Compound & Symmetry & Method & Result \\
\hline
orthorhombic strontium silver plutonium sulfide (SrAgPuS$_{3}$) & #63 & r2SCAN & m$_{e}$* along a 4.4 mₑ; electron effective mass along the c axis 29 mₑ \\
trigonal strontium palladium neptunium oxide (SrPdNpO$_{6}$) & #163 & r2SCAN & electron eff. mass (ab plane) 4.7 mₑ; electron effective mass along the c axis 20 mₑ \\
orthorhombic magnesium indium molybdenum oxide (MgInMoO$_{4}$) & #74 & r²SCAN+U & m$_{e}$* along a 0.35 mₑ; electron effective mass along the c axis 0.36 mₑ; electron effective mass along [010] 0.37 mₑ \\
trigonal Mn$_{3}$Si$_{2}$Te$_{6}$ (manganese silicon telluride) & #163 & r²SCAN+rVV10 & electron eff. mass (ab plane) 0.36 mₑ; electron effective mass along the c axis 0.80 mₑ \\
K2ThTe3O12 & Pnma & r2SCAN & electron effective mass along the c axis 0.53 mₑ; electron effective mass along [010] 0.55 mₑ; m$_{e}$* along a 0.58 mₑ \\
trigonal rubidium mercury manganese chloride (Rb$_{3}$Hg$_{2}$MnCl$_{9}$) & #164 & r²SCAN+U+rVV10 & electron eff. mass (ab plane) 0.23 mₑ; electron effective mass along the c axis 0.28 mₑ \\
tetragonal gadolinium scandium vanadium oxide (GdScV$_{2}$O$_{8}$) & #119 & r2SCAN & electron eff. mass (ab plane) 1.4 mₑ; electron effective mass along the c axis 0.95 mₑ \\
hexagonal potassium actinium telluride (KAcTe$_{2}$) & #194 & r²SCAN+rVV10 & electron eff. mass (ab plane) 0.50 mₑ; electron effective mass along the c axis 0.57 mₑ \\
NaFeF6 & P42nm & r²SCAN+U & electron eff. mass (ab plane) 7.5 mₑ \\
NaAg2Bi3S6 & C2/m & r2SCAN & m$_{e}$* at 20° from [10$\bar{1}$] 1.9 mₑ; m$_{e}$* perpendicular to that axis 0.19 mₑ \\
rhombohedral lanthanum molybdenum oxide (La$_{7}$Mo$_{7}$O$_{30}$) & #148 & r²SCAN+U & electron eff. mass (ab plane) 2.8 mₑ; electron effective mass along the c axis 1.4 mₑ \\
trigonal actinium cobalt rhodium oxide (AcCoRhO$_{6}$) & #149 & r²SCAN+U & electron eff. mass (ab plane) 3.4 mₑ \\
monoclinic rubidium promethium plutonium telluride (Rb$_{2}$PmPuTe$_{4}$) & #10 & r²SCAN+rVV10 & effective electron mass at 4° to the a direction 4.9 mₑ; electron effective mass along [010] 22 mₑ; effective electron mass at 4° to the ab-plane normal 40 mₑ \\
CN3SO2F3 & P21/c & r²SCAN+rVV10 & effective mass of electrons in the [101] direction 5.3 mₑ; electron effective mass along [010] 14 mₑ; m$_{e}$* at 17° from [10$\bar{1}$] 19 mₑ \\
CuCoAlO4 & #91 & r²SCAN+U & electron eff. mass (ab plane) 1.9 mₑ; electron effective mass along the c axis 44 mₑ \\
orthorhombic strontium zinc antimonide (Sr$_{2}$ZnSb$_{2}$) & #72 & r²SCAN+rVV10 & electron effective mass along [010] 0.32 mₑ; m$_{e}$* along a 0.71 mₑ; electron effective mass along the c axis 0.91 mₑ \\
monoclinic As$_{2}$Ba$_{2}$Si & #14 & r²SCAN+rVV10 & effective electron mass at 5° to the ab-plane normal 0.30 mₑ; electron effective mass along [010] 0.53 mₑ; effective electron mass at 5° to the a direction 0.87 mₑ \\
monoclinic copper tin phosphide (Cu$_{3}$SnP$_{7}$) & #11 & r2SCAN & electron effective mass along [010] 0.22 mₑ; electron effective mass along a direction 14° from [001] 0.26 mₑ; electron effective mass at 14° from the normal to the bc plane 1.2 mₑ \\
PbBi2Se2S2 & R-3m & r²SCAN+rVV10 & electron eff. mass (ab plane) 0.16 mₑ; electron effective mass along the c axis 0.59 mₑ \\
orthorhombic Ba$_{3}$GeP$_{4}$ & #62 & r²SCAN+rVV10 & electron effective mass along [010] 0.25 mₑ; m$_{e}$* along a 2.0 mₑ; electron effective mass along the c axis 2.6 mₑ \\
α-manganese(IV) fluoride & - & r²SCAN+U & electron eff. mass (ab plane) 9.0 mₑ; electron effective mass along the c axis 26 mₑ \\
Sr5GeBi2 & Pnma & r²SCAN+rVV10 & electron effective mass along [010] 0.12 mₑ; m$_{e}$* along a 0.20 mₑ; electron effective mass along the c axis 0.29 mₑ \\
trigonal C$_{2}$KO$_{6}$Rb$_{3}$ & #164 & r2SCAN & electron eff. mass (ab plane) 0.65 mₑ; electron effective mass along the c axis 0.46 mₑ \\
Hf2ON2 & P1 & r2SCAN & m$_{e}$* at 9° from [011] 0.60 mₑ; m$_{e}$* at 21° from [101] 0.71 mₑ; m$_{e}$* at 19° from [110] 0.86 mₑ \\
BaCuSF & P4/nmm & r2SCAN & electron eff. mass (ab plane) 0.37 mₑ; electron effective mass along the c axis 1.6 mₑ \\
triclinic C$_{6}$H$_{10}$INO$_{2}$ & #2 & r²SCAN+rVV10 & m$_{e}$* at 13° from [110] 1.7 mₑ; m$_{e}$* at 7° from [1$\bar{1}$0] 11 mₑ \\
RaCe2CoS5 & I4/mcm & r2SCAN & electron eff. mass (ab plane) 4.2 mₑ; electron effective mass along the c axis 2.4 mₑ \\
anti-CdCl2-type Cs2O & R-3m & r²SCAN+rVV10 & electron eff. mass (ab plane) 0.37 mₑ; electron effective mass along the c axis 0.42 mₑ \\
monoclinic BiMnO$_{5}$P & #14 & r²SCAN+U & electron effective mass along [010] 0.86 mₑ; electron effective mass at 4° from the normal to the bc plane 1.4 mₑ; electron effective mass along a direction 4° from [001] 2.4 mₑ \\
Li2EuSiS4 & I-42m & r2SCAN & electron eff. mass (ab plane) 0.48 mₑ; electron effective mass along the c axis 0.38 mₑ \\
(NH4)3Al2(PO4)3 & C2/c & r2SCAN & m$_{e}$* at 10° from [10$\bar{1}$] 0.54 mₑ; m$_{e}$* perpendicular to that axis 0.49 mₑ \\
orthorhombic AcClI$_{2}$ & #63 & r²SCAN+rVV10 & m$_{e}$* along a 0.94 mₑ; electron effective mass along [010] 1.0 mₑ; electron effective mass along the c axis 1.5 mₑ \\